We ran transition-state theory on r2SCAN+rVV10 (no better than guessing on published processes) on the initial uptake of RuO4 after the inhibitor butylamine (100 Pa; a layer with a one-molecule gap in each cell wherever it stays) on clean TiN(100) versus NH₂/NH-terminated amorphous Si₃N₄ (4.3 and 4.3 nm⁻², respectively) (precursor pressure of 10 Pa) (remark: this method missed its lab check on sticking probabilities; first steps on ideal surfaces, not a film's selectivity; one patch of a glass that a learned potential made; the slab has a lower form; this approach missed its lab check on selectivity; uptake on Si3N4 is rough; uptake on TiN(100) is rough) and found that its log₁₀ of the uptake selectivity ratio, TiN(100) over Si₃N₄, at 250 °C is 4.4.